compound & case & theory & remark & result \\
\hline
α-cristobalite SiO2(101) with 4.9 single silanols per nm² & reaction Ge-O-H* + Sn(NMe2)4 → Ge-O-Sn(NMe2)3* + HNMe2 (next cycle's ligand exchange; following O-H* + GeCl4 → O-GeCl3* + HCl and then O-GeCl3* + H2O → O-GeCl2(OH)* + HCl and then O-GeCl2(OH)* + H2O → O-GeCl(OH)2* + HCl and then O-GeCl(OH)2* + H2O → O-Ge(OH)3* + HCl; the grafted Ge is bonded to one O of the surface), 1.63 nm² cell & r2SCAN+rVV10 & not checked against measurements & E(pre-reaction complex) − E(surface) − E(gas-phase reactant) -1.65 eV; ΔE from infinitely separated reactants to infinitely separated products -1.16 eV; reaction energy at the best site found, after byproduct desorption and relative to the separated reactants -1.44 eV; pre-desorption reaction energy E$_{rxn}$ (vs. separated reactants) -2.07 eV; E$_{des}$ of the gas-phase product 0.91 eV \\
dimerized Si$_{0.5}$Ge$_{0.5}$(100)-(2×1) with all dimer atoms singly capped by fluorine & etch step F2(g) → F (on a further Ge and a further Ge) + F (on the site's neighbour Ge), with the surface's Ge-Ge parted (the first reaction of F2 near the Si-Ge back bond of (*Ge)(*GeF)(*Si)SiF), near the site: one Ge that starts bonded to Si at 2.39, Ge at 2.44, Ge at 2.44 and Ge at 2.45 Å, 1.22 nm² cell & RPBE//r2SCAN+rVV10 & not checked against measurements; one random arrangement of the alloy & E$_{ads}$ = E(surface + reactant) − E(surface) − E(reactant) 0.16 eV; energy of the product state with respect to the non-interacting reactants -3.94 eV \\
chlorine-terminated silicon (111) with one Si-Cl bond per top-layer atom & etch step (*Si)3SiCl + NH3(g) → (*Si)3Si(NH2) + HCl(g) (NH3 replacing Cl), 1.15 nm² cell & r2SCAN+rVV10 & not checked against measurements & E$_{ads}$ = E(surface + reactant) − E(surface) − E(reactant) -0.13 eV; relative energy of the separated products (separated reactants = 0) 0.39 eV; energy change on forming the adsorbed products from the separated reactants 0.12 eV; desorption energy E$_{des}$ of the volatile product 0.27 eV \\
β-ZrF$_4$ ($\bar{1}$11) surface & ligand transfer F* + SiBr4 → Br* + SiFBr3, which hands Br to a top Zr atom (originally bonded to 6 F), 1.80 nm² cell & HSE06-D3(BJ)//r2SCAN+rVV10 & not checked against measurements & E$_{ads}$ of the reactant prior to reaction (more negative = stronger binding) -0.65 eV; ΔE$_r$ from isolated reactants to desorbed products -0.24 eV; energy of the adsorbed product state with respect to the separated reactants -0.90 eV; desorption energy of the volatile product 0.66 eV \\
unpassivated monoclinic HfO$_2$($\bar{1}$11) surface & reaction SiH(NMe2)3 → SiH(NMe2)2* + NMe2* (dissociative adsorption), 1.31 nm² cell & rev-vdW-DF2//r2SCAN+rVV10 & not checked against measurements & adsorption energy before reaction, E(adsorbed) − E(separated) -1.53 eV; overall reaction energy, from the separated reactants to the product -1.68 eV; energy of the product at the best site found, relative to the separated reactants -2.29 eV \\
GaF3(01-12) at its fivefold site & ligand transfer F* + Ga(NMe2)3 → NMe2* + GaF(NMe2)2, which hands NMe2 to a top Ga atom (originally bonded to 5 F), 2.01 nm² cell & HSE06-D3(BJ)//r2SCAN+rVV10 & not checked against measurements & E$_{ads}$ of the reactant prior to reaction (more negative = stronger binding) -3.15 eV; energy of the adsorbed product state with respect to the separated reactants -2.51 eV \\
clean (111)A surface of InP with 2×2 reconstruction & reaction GaCl3(g) → GaCl2* + Cl* (dissociative adsorption; GaCl2 goes to the P atom and Cl to the In atom) at two bonded surface atoms (bare In and bare P), 1.80 nm² cell & RPBE//r2SCAN+rVV10 & not checked against measurements & adsorption energy before reaction, E(adsorbed) − E(separated) -1.00 eV; energy of the product at the best site found, relative to the separated reactants 0.65 eV \\
bare (101) face of anatase-phase TiO$_2$ & reaction MoO2Cl2 → MoO2Cl* + Cl* (dissociative adsorption), 1.16 nm² cell & ωB97M-V//r2SCAN+rVV10 & not checked against measurements & adsorption energy before reaction, E(adsorbed) − E(separated) -1.35 eV \\
clean Ge(111)-2×2 with adatoms & reaction GeH3C4H9(g) → GeH2C4H9* + H* (dissociative adsorption; GeH2C4H9 goes to the Ge adatom and H to the Ge rest atom) at an adatom and the nearest rest atom (bare Ge and bare Ge), 1.66 nm² cell & r2SCAN+rVV10 & not checked against measurements & adsorption energy before reaction, E(adsorbed) − E(separated) -0.49 eV; overall reaction energy, from the separated reactants to the product -1.27 eV \\
unpassivated TiN(111) terminated by Ti & etch step CF4(g) → CF3 (on 3 Ti) + F (on 3 Ti) (CF4 breaking its C-F bond), 0.93 nm² cell & r2SCAN+rVV10 & not checked against measurements; r2SCAN+rVV10's magnetism here may be an artefact & E$_{ads}$ of the reactant prior to reaction (more negative = stronger binding) -0.16 eV; reaction energy ΔE$_r$ from the isolated reactants to the product -3.85 eV \\
LaF3(0001) & ligand transfer F* + BCl3 → Cl* + BFCl2, which hands Cl to a top La atom (originally bonded to 9 F; already with 1 Cl in place of as many F), 1.33 nm² cell & HSE06-D3(BJ)//r2SCAN+rVV10 & not checked against measurements & E$_{ads}$ of the reactant prior to reaction (more negative = stronger binding) -1.39 eV \\
θ-phase TaN(0001) with one monolayer of NH occupying the lattice sites of the next N layer & reaction N-H* + Hf(NMe2)4 → N-Hf(NMe2)3* + HNMe2 (first ligand exchange), 0.89 nm² cell & RPBE//r2SCAN+rVV10 & not checked against measurements; its electronic state is in doubt & adsorption energy before reaction, E(adsorbed) − E(separated) 0.88 eV; reaction energy after desorption of the gaseous product, relative to the separated reactants 1.06 eV; E(separated products, best site found) − E(separated reactants) 0.93 eV; pre-desorption reaction energy, from separated reactants to adsorbed products 2.77 eV \\
diamond (111) face with all other surface sites capped by H atoms & reaction NH3(g) → NH2* + H* (dissociative adsorption) at two neighbouring top atoms (bare C and bare C), 0.88 nm² cell & RPBE//r2SCAN+rVV10 & not checked against measurements; a structure isn't fully relaxed; its electronic state is in doubt & adsorption energy before reaction, E(adsorbed) − E(separated) 0.01 eV; overall reaction energy, from the separated reactants to the product -2.51 eV \\
fluorinated (111)-oriented slab of bixbyite In$_2$O$_3$ with 3.4 × 10¹⁴ fluorine atoms per cm² & ligand transfer F* + SiCl2(CH3)2 → Cl* + SiFCl(CH3)2, which hands Cl to a top In atom (originally bonded to 3 O and 3 F), 1.78 nm² cell & RPBE//r2SCAN+rVV10 & not checked against measurements; the reagent may bind far more strongly at the surface's O & E$_{ads}$ of the reactant prior to reaction (more negative = stronger binding) 0.37 eV \\
(0001)-oriented β-Si$_3$N$_4$ covered by NH$_2$ and NH species at respective areal densities of 6.0 and 6.0 per nm² & etch step (*N)2(*NH)SiH + H2O(g) → (*N)2SiH(OH)···*NH2 (H2O adding across the Si-N back bond (to *NH)), 1.50 nm² cell & HSE06-D3(BJ)//r2SCAN+rVV10 with a CCSD(T) cluster correction & not checked against measurements & E$_{ads}$ = E(surface + reactant) − E(surface) − E(reactant) -0.57 eV \\
β-Ga$_2$O$_3$(010) slab with a fluorinated surface holding 11.6 F per nm² & ligand transfer F* + TiBr4 → Br* + TiFBr3, which hands Br to a top Ga atom (originally bonded to 3 F and 2 O), 1.37 nm² cell & RPBE//r2SCAN+rVV10 & not checked against measurements; the surface is metastable, as it has a lower form & E$_{ads}$ of the reactant prior to reaction (more negative = stronger binding) 0.07 eV; ΔE$_r$ from isolated reactants to desorbed products -0.60 eV; energy of the adsorbed product state with respect to the separated reactants 0.23 eV; desorption energy of the volatile product -0.83 eV \\